Simulation summary

When the product complex of the gas-phase abstraction Al(CH3CH(CH3)O)(CH3)2 + O → Al(CH3CH(CH2)O)(CH3)2 + OH (2S+1 = 3) is calculated with PBE0-D3(BJ)//ωB97X-D3(BJ) (remark: not checked against measurements), the enthalpy change from the free reactants at 298 K is -222.4 kJ mol⁻¹. When the entrance-channel complex of the gas-phase RuCl2(CO)3 + Zn(C2H5)2 → Ru(C2H5)Cl(CO)3 + Zn(C2H5)Cl exchange reaction (spin-zero state) is calculated with PW6B95-D3(BJ)//ωB97X-D3(BJ) (remark: not checked against measurements), the enthalpy change from the free reactants at 298 K is -53.3 kJ mol⁻¹. When the entrance-channel complex of the gas-phase TiHBr3 + BH3 → TiH2Br2 + BH2Br exchange reaction (spin-zero state) is calculated with ωB97M-V//ωB97X-D3(BJ) (remark: not checked against measurements), the enthalpy change from the free reactants at 298 K is -176.1 kJ mol⁻¹. We ran PW6B95-D3(BJ)//ωB97X-D3(BJ) on the pre-reactive complex for the protonolysis reaction TaBr5 + CH3CH2OH → Ta(CH3CH2O)Br4 + HBr in the gas phase (spin-zero state) (remark: not checked against measurements) and found that its enthalpy change from the free reactants at 298 K is -85.1 kJ mol⁻¹. We ran PW6B95-D3(BJ)//ωB97X-D3(BJ) (ωB97X-V for some structures) on the product complex for the gas-phase ligand-exchange reaction RuF5 + Al(C2H5)3 → Ru(C2H5)F4 + Al(C2H5)2F (on the quartet potential energy surface) (remark: not checked against measurements) and found that its enthalpy change from the free reactants at 298 K is -531.2 kJ mol⁻¹. When the reactant complex of the gas-phase protolysis AlFI2 + HI → AlI3 + HF (singlet) is calculated with PW6B95-D3(BJ)//ωB97X-D3(BJ) (remark: not checked against measurements), the enthalpy change from the free reactants at 298 K is -34.5 kJ mol⁻¹. When the reactant complex of the gas-phase ligand exchange Ti(CH3CH(CH3)O)4 + SiH2Cl2 → Ti(CH3CH(CH3)O)3Cl + SiH2ClOCH(CH3)2 (singlet) is calculated with r²SCAN-D4//ωB97X-D3(BJ) (remark: not checked against measurements), the enthalpy change from the free reactants at 298 K is -24.8 kJ mol⁻¹. When the product complex for the gas-phase ligand-exchange reaction TiBr4 + In(CH3)3 → Ti(CH3)Br3 + In(CH3)2Br (spin-zero state) is calculated with ωB97M-V//ωB97X-D3(BJ) (remark: not checked against measurements), the enthalpy change from the free reactants at 298 K is -80.5 kJ mol⁻¹. We ran r²SCAN-D4//ωB97X-D3(BJ) on the reactant complex of the gas-phase abstraction ScCp2Cl + CH3 → ScCp2 + CH3Cl (doublet) (remark: not checked against measurements) and found that its enthalpy change from the free reactants at 298 K is -20.0 kJ mol⁻¹. We ran PBE0-D3(BJ)//ωB97X-D3(BJ) on the entrance-channel complex of the gas-phase TaH(CH3)2Cl2 + AlH3 → TaH2(CH3)Cl2 + AlH2(CH3) exchange reaction (spin-zero state) (remark: not checked against measurements) and found that its enthalpy change from the free reactants at 298 K is -117.7 kJ mol⁻¹. We ran PW6B95-D3(BJ)//ωB97X-D3(BJ) on the pre-reactive complex for the protonolysis reaction AlF2I + HI → AlFI2 + HF in the gas phase (spin-zero state) (remark: not checked against measurements) and found that its enthalpy change from the free reactants at 298 K is -38.7 kJ mol⁻¹. We ran ωB97M-V//ωB97X-D3(BJ) on the pre-abstraction complex for Al(C2H5)3 + O → Al(CH3CH)(C2H5)2 + OH (gas phase) (2S+1 = 3) (remark: not checked against measurements) and found that its enthalpy change from the free reactants at 298 K is -196.2 kJ mol⁻¹.